r2SCAN, harmonic predicts that AgIn5S8 (space group F-43m) (element: Ag, at: L) has an RMS displacement of Ag along one axis at 0 K (r2SCAN) of 0.0486 angstrom and an RMS displacement of Ag along one axis at 298 K (r2SCAN) of 0.138 angstrom.